First-principles data

crystal, symmetry, system, theory, remark, result
monoclinic HfS3, "P21/m, no. 11", "Bi substitutional on Hf, 1 in every 8 substituted", MVS, -, total magnetic moment per cell 0.996 μB; maximum spin magnetic moment on a single atom 0.117 μB
orthorhombic Sr2GeO4, "Fddd, no. 70", "Ga substitutional on Ge, 1 in every 4 substituted", DFT (PBEsol), -, total magnetic moment per cell 1 μB; maximum spin magnetic moment on a single atom 0.149 μB
monoclinic YKSiS4, "P21, no. 4", "Bi substitutional on Si, 1 in every 4 substituted", r2SCAN meta-GGA, -, total magnetic moment per cell 1 μB; maximum spin magnetic moment on a single atom 0.308 μB
triclinic Ni2Ca2OF11, "P1, no. 1", close dopant pair, r2SCAN meta-GGA, -, total magnetic moment per cell 2 μB; maximum spin magnetic moment on a single atom 0.855 μB; energy of the pair relative to the two isolated defects -0.003 eV
BaWO4, C2/c, "Cd substituting for W, 1 in 4", r2SCAN meta-GGA, -, total magnetic moment per cell 4 μB; maximum spin magnetic moment on a single atom 0.760 μB
Mg4Ta3MnN8, R-3m, "neutral Mn-on-Ta antisite, 32-atom cell", HSEsol, -, total magnetic moment per cell 12.52 μB; maximum spin magnetic moment on a single atom 4.218 μB
wurtzite InAs, "P63mc, no. 186", "Si substitutional on As, Si doping level: 6.25%", r2SCAN+D3(BJ), doubtful, total magnetic moment per cell 0.250 μB; maximum spin magnetic moment on a single atom 0.029 μB
monoclinic Zn2Cd2Se3Te, "C2, no. 5", "Bi substitutional on Te, 1 in every 4 substituted", DFT (PBEsol), doubtful, total magnetic moment per cell 0.214 μB; maximum spin magnetic moment on a single atom 0.050 μB
cubic Y2O3, "Ia-3, no. 206", "Ta substitutional on Y (site 1 of 2), 1 in every 16 substituted", PBEsol+SOC, "doubtful: the moment doesn't fit the electron count, so bands are partly filled on this k-mesh", total magnetic moment per cell 1.817 μB; maximum spin magnetic moment on a single atom 0.674 μB; maximum absolute local orbital moment 0.066 μB
orthorhombic Hf2PbBaO6, "Pmm2, no. 25", "N substitutional on O (site 4 of 4), N doping level: 8.33%", r2SCAN meta-GGA, -, total magnetic moment per cell 1.001 μB; maximum spin magnetic moment on a single atom 0.519 μB
stannite CdCu2GeSe4, "I-42m, no. 121", "Cr substitutional on Cd, 1 in every 4 substituted", DFT (PBEsol), -, total magnetic moment per cell 3.902 μB; maximum spin magnetic moment on a single atom 3.401 μB
RhTeBr, P3m1, "Mn substituting for Rh, 1 in 9", r2SCAN meta-GGA, -, total magnetic moment per cell 4 μB; maximum spin magnetic moment on a single atom 4.183 μB
orthorhombic TiGeO4, "Pmc21, no. 26", "N substitutional on O (next to 2 Ge and 1 Ti), 1 in every 16 substituted", DFT-LDA, -, total magnetic moment per cell 0.999 μB; maximum spin magnetic moment on a single atom 0.511 μB
Ba2ZrCrO6, Fm-3m, "Nb substituting for Cr, 1 in 4", HSE06 hybrid DFT, -, total magnetic moment per cell 7 μB; maximum spin magnetic moment on a single atom 2.359 μB
YFeC, P42/mmc, "Sr substituting for Y, 1 in 8", HSE06 hybrid DFT, doubtful, total magnetic moment per cell 21.19 μB
trigonal ordered Cd0.375Zn0.625O, "P3m1, no. 156", "Ni substitutional on Zn (site 5 of 5), 1 in every 15 substituted", vdW-DF-cx, "doubtful: the moment doesn't fit the electron count, so bands are partly filled on this k-mesh", total magnetic moment per cell 2.125 μB; maximum spin magnetic moment on a single atom 1.647 μB